DFT results

ScPt7Si2 [I4/mmm]; r2SCAN meta-GGA; Sc 3d projected DOS at the Fermi level (states/eV per Sc atom): 0.16; Pt 5d projected DOS at the Fermi level (states/eV per Pt atom): 0.21; Si 3p projected DOS at the Fermi level (states/eV per Si atom): 0.19
Sc₆MgAl₅ [Cmmm, #65]; r2SCAN meta-GGA; reflectance at 450 nm: 55 %; reflectance at 550 nm: 60 %; reflectance at 633 nm: 61 %; reflectance at 650 nm: 61 %
Mg₆AgGa₃ [P2₁/m, #11]; r2SCAN meta-GGA; Ag 4d orbital occupancy per atom: 9.9; band center ε_4d − EF of occupied Ag states: -5.57 eV; Ga 4s orbital occupancy per atom: 1.6; band center ε_4s − EF of occupied Ga states: -6.15 eV; Ga 4p orbital occupancy per atom: 3.1; band center ε_4p − EF of occupied Ga states: -2.96 eV
Zr₆Co₅Ru [Cmmm, #65]; r2SCAN meta-GGA; fractional change in magnetic moment per fractional change in volume: 1.81; bulk modulus under hydrostatic loading: 141 GPa
MgNiGe₂O₆ [C2/c, #15]; HSE06 hybrid DFT; theoretical Eg (direct): 4.09 eV
MgCo₂SbO₆ [R3, #146]; r2SCAN+U; heat of formation: -1.78 eV per atom
NiZr₄(PO₄)₆ [Pc, #7]; HSE06 hybrid DFT; maximum absolute local magnetic moment on Ni (atomic-sphere integration): 1.70 Bohr magnetons
RbAuI2 [R-3m]; r2SCAN+rVV10 shifted to the HSE06 gap; lowest photon energy with direct absorption coefficient α_dir ≥ 1 μm⁻¹: 4.68 eV; theoretical onset–gap separation (E_onset − E_gap): 0.52 eV; lowest photon energy with direct absorption coefficient α_dir ≥ 10 μm⁻¹: 5.05 eV; absorption coefficient at 589 nm from direct transitions: 0.00 per μm; η_max of an ideal 0.5 μm thick solar cell (direct transitions only): 0.0 %
C₆H₁₄Cl₅MoN₂O₂ [P1̄, #2]; HSE06 hybrid DFT; theoretical band gap: 2.98 eV
AgPF₆ [R3̄, #148]; r2SCAN meta-GGA; mean Bader basin volume V_Bader of Ag: 20.1 Å^3; mean Bader basin volume V_Bader of P: 2.1 Å^3; mean Bader basin volume V_Bader of F: 13.4 Å^3
Ca₂NiPtZn [Imm2, #44]; r2SCAN meta-GGA; elastic shear modulus: 33.7 GPa; elastic modulus: 88.2 GPa; lateral contraction ratio ν: 0.31; volumetric mass density: 6.67 g/cm^3; bulk modulus under hydrostatic loading: 75.3 GPa; universal elastic anisotropy (AU): 0.34
Rb₂Rh₂US₆ [C2/m, #12]; r2SCAN meta-GGA; mean Bader effective charge QB of Rb: 0.82 e; mean Bader effective charge QB of Rh: 0.60 e; mean Bader effective charge QB of U: 2.09 e; mean Bader effective charge QB of S: -0.82 e
YCoPdGe₂ [I4̄m2, #119]; r2SCAN meta-GGA; mean Bader basin volume V_Bader of Y: 15.7 Å^3; mean Bader basin volume V_Bader of Co: 14.2 Å^3; mean Bader basin volume V_Bader of Pd: 19.1 Å^3; mean Bader basin volume V_Bader of Ge: 18.5 Å^3
Na₃CuH₄ [Pmn2₁, #31]; r2SCAN meta-GGA; formation energy relative to the convex hull: 40 meV per atom; cohesion energy: 2.26 eV per atom; volumetric mass density: 2.10 g/cm^3
NaVO(AsO₄) [P2₁/c, #14]; r2SCAN+U; mean Bader effective charge QB of Na: 0.90 e; mean Bader effective charge QB of V: 2.23 e; mean Bader effective charge QB of As: 2.85 e; mean Bader effective charge QB of O: -1.19 e
BiNbO₄ [C2, #5]; r2SCAN meta-GGA; mean Bader effective charge QB of Bi: 2.04 e; mean Bader effective charge QB of Nb: 2.81 e; mean Bader effective charge QB of O: -1.21 e